Calculations on tBuNH2 adsorbed on bare cubic TaN(100), distorted (molecular adsorbate, areal density 0.65 nm⁻²) with rev-vdW-DF2 (remark: the thin slab distorts; the surface is metastable, as it has a lower form) yield a shortest bond from adsorbate N to surface Ta of 2.32 Å. Calculations on SiMe3(NHSiMe3) adsorbed on bare Ta(110) (molecular adsorbate, areal density 0.81 nm⁻²) with rev-vdW-DF2 yield a shortest bond from adsorbate N to surface Ta of 2.42 Å.